DFT results

second saddle point along the reaction path for Ge–O bond rupture by H$_{3}$PO$_{4}$ in water-solvated Ge(OH)$_{3}$-OGe(OH)$_{3}$ (cluster model for GeO$_{2}$), 4 further explicit waters, etchant at 1 mol/L, associative path; at this point: H transfer by B3LYP-D4/C-PCM => Ge-O distance (bond to the leaving group) 1.998 Å, magnitude of the imaginary frequency 446 cm-1
first intermediate in the aqueous cleavage of the Ge-O bond of Ge(OH)3-OGe(OH)3 (a cluster model of GeO2) by oxalic acid, 3 further explicit waters, etchant at 1 mol/L, associative path; at this point: adduct by B3LYP-D4/C-PCM => Ge-O distance (bond to the leaving group) 1.790 Å
GeO$_{2}$ cluster model Ge(OGeH$_{3}$)(OH)$_{2}$-OGeH$_{3}$ in the intermediate state of its Ge–O bond-breaking reaction with OH⁻ in water, 3 further explicit waters, etchant at 1 mol/L, associative path; at this point: adduct by B3LYP-D4/C-PCM => Ge-O distance (bond to the leaving group) 1.826 Å
second transition state in the aqueous cleavage of the Ge-O bond of Ge(GeH3)3-OH (a cluster model of germanium) by acid hydrolysis with H3O⁺, 3 further explicit waters, etchant at 1 mol/L, associative path; at this point: Ge-O breaks and H transfer by B3LYP-D4/C-PCM (remark: the vibrations don't confirm a saddle) => Ge-O distance (bond to the leaving group) 2.809 Å, magnitude of the imaginary frequency 30 cm-1
second intermediate of Ge-O bond cleavage by H$_{2}$O$_{2}$ (O-O bond intact) in water, computed on the Ge(OH)-OGeOH cluster model of GeO, 3 further explicit waters, etchant at 1 mol/L, associative path; at this point: adduct by B3LYP-D4/C-PCM => Ge-O distance (bond to the leaving group) 2.111 Å
intermediate in the aqueous cleavage of the Ge-O bond of Ge(GeH3)(OH)2-OGeH3 (a cluster model of germanium's native oxide) by H3PO4, 3 further explicit waters, etchant at 1 mol/L, associative path; at this point: adduct by B3LYP-D4/C-PCM => Ge-O distance (bond to the leaving group) 2.098 Å
fourth intermediate in the aqueous cleavage of the Ge-O bond of GeF3-OSi(OH)3 (a cluster model of a silicate of Ge) by water, 3 further explicit waters, in pure water, associative path; at this point: adduct by B3LYP-D4/C-PCM => Ge-O distance (bond to the leaving group) 2.214 Å